compound, symmetry, system, functional, remark, m_e* [m_0]
GeSiN2O, P2_1, -, GLLB-SC, -, 0.44
LiBF4, Cmcm, -, DFT-PBE, -, 0.72
LiO3Cl, Pnma, -, DFT (r2SCAN), -, 2.33
WMoS3Te, P3m1, +1% biaxial strain in the (0001) plane, PBE+D3(BJ), -, 0.41
huntite-type LaFe3B4O12, -, +1.5% biaxial strain in the (0001) plane, DFT (r2SCAN), not the ground state; doubtful, 6.77
SbAsV2O8, P1, -, DFT-PBEsol, doubtful, 4.95
B4N3P, Cm, +2.4% shear strain between [010] and [100], GFN1-xTB (tight binding), doubtful, 1.82
Mo4S6SeTe, Pm, at 8 GPa, GFN1-xTB (tight binding), -, 0.80
Hf2ZrSiO8, Amm2, -, DFT-PBEsol, -, 1.18
TiSi2C3, P3m1, -, DFT (LDA), -, 0.93
Zn2GaAl3O8, Cm, "-3% uniaxial strain along [001], other dimensions held", DFT-PBE, -, 0.31
In4GaAlP6, Cm, "+3% uniaxial strain along [100], other dimensions held", DFT (r2SCAN), -, 0.11
InAl5Sb6, P31m, +1.2% biaxial strain in the (10-10) plane, DFT-PBE, -, 0.06
LaYTa2O8, P2, +3% shear strain between [010] and [100], vdW-DF-cx, -, 1.79
CdAl2Se2Te2, C2, -, LAK, doubtful, 0.27
Li6MgO4, P6_3mc, -, DFT-PBEsol, -, 0.60
orthorhombic CaTiO3, -, +1% biaxial strain in the (001) plane, DFT (r2SCAN), -, 0.75
KYHf2S6, Amm2, -, DFT-PBEsol, -, 0.49
ordered Sn0.75Si0.25O2, Cmmm, at 10 GPa, DFT-PBE, -, 0.23
TiSi4C5, R3m, -, DFT-PBE, -, 0.98
paraelectric CsH2PO4, -, +1.5% biaxial strain in the (001) plane, LAK, -, 0.47
ferroelectric LiNbO3, R3c, -3% uniaxial strain along [1-100], DFT (LDA), doubtful, 1.17
MgScGaO4, R3m, +1.5% biaxial strain in the (0001) plane, DFT-PBEsol, -, 0.41
Sn2GeSiO8, Pmmm, -0.8% uniaxial strain along [100], DFT-PBE, -, 0.20